| compound | space group | case | theory | result |
|---|---|---|---|---|
| Y2ZrP3 | I4/mmm | (100) surface, 7.7 Å film | HSE06 | D(E) averaged from about 0.2 eV below to about 0.2 eV above EF 0.255 states/eV per atom |
| SnPtRuSc | #119 | (100)-oriented surface, film thickness 6.4 Å | optB88-vdW | D(E) averaged from about 0.2 eV below to about 0.2 eV above EF 0.726 states/eV per atom |
| Sc₆SiSe₅ | #12 | (010)-oriented surface, film thickness 5.7 Å | LDA | D(E) averaged from about 0.2 eV below to about 0.2 eV above EF 0.477 states/eV per atom |
| WIr | - | (110) film, about 8 Å thick | PBEsol | D(E) averaged from about 0.2 eV below to about 0.2 eV above EF 0.866 states/eV per atom |
| GaSc₃ | #221 | (111)-oriented surface, film thickness 10.0 Å | WC | D(E) averaged from about 0.2 eV below to about 0.2 eV above EF 1.578 states/eV per atom |
| Al₂CoMn₂B₂ | #65 | (100)-oriented surface, film thickness 5.7 Å | HSE06 | D(E) averaged from about 0.2 eV below to about 0.2 eV above EF 0.246 states/eV per atom; electron spin polarization in an energy window around EF 19.30 %; largest local magnetic moment (spin contribution) 3.420 μ_B |
| Zn₂Pt₂Ti | #12 | (001)-oriented surface, film thickness 4.4 Å | r2SCAN | D(E) averaged from about 0.2 eV below to about 0.2 eV above EF 0.570 states/eV per atom |
| Mo2C | P-31m | - | r2SCAN | D(E) averaged from about 0.2 eV below to about 0.2 eV above EF 0.623 states/eV per atom |
| SnTaS₄ | #12 | atomically thin sheet, layer count 5 | HSE12 | D(E) averaged from about 0.2 eV below to about 0.2 eV above EF 0.294 states/eV per atom |
| Cu₃Ni₄Co | #156 | - | r2SCAN | D(E) averaged from about 0.2 eV below to about 0.2 eV above EF 0.857 states/eV per atom; electron spin polarization in an energy window around EF -65.31 %; largest local magnetic moment (spin contribution) 1.892 μ_B |
| Ni₂YGe | - | (10-10) surface slab, thickness t ≈ 10 Å (ordered-cell indices), Pt substitution at the outermost Ni sites | r2SCAN | D(E) averaged from about 0.2 eV below to about 0.2 eV above EF 0.620 states/eV per atom |
| GaIrYLa | #38 | (010)-oriented surface, film thickness 6.2 Å | HISS | D(E) averaged from about 0.2 eV below to about 0.2 eV above EF 0.701 states/eV per atom |
| Ni₂Ti₃ | #123 | - | mBEEF | D(E) averaged from about 0.2 eV below to about 0.2 eV above EF 1.160 states/eV per atom |
| SrCa5Zn4 | P4/mmm | - | HSE06 | D(E) averaged from about 0.2 eV below to about 0.2 eV above EF 0.692 states/eV per atom |
| GaAgLa₆ | #139 | (100)-oriented surface, film thickness 8.0 Å | r2SCAN | D(E) averaged from about 0.2 eV below to about 0.2 eV above EF 1.101 states/eV per atom |
| Pt₂Ta | - | (001) surface slab, ~10 Å thick | HSE06 | D(E) averaged from about 0.2 eV below to about 0.2 eV above EF 0.427 states/eV per atom |